First-principles data

- Al substituting for Mo at the (211) twin boundary in C11b MoSi2, substituting for Mo 1.6 Å from the boundary plane, one solute atom per 0.85 nm²: DFT (r2SCAN) (remark: not checked against measurements) E_seg relative to a substitutional site in bulk MoSi2 (negative if bound) -1.69 eV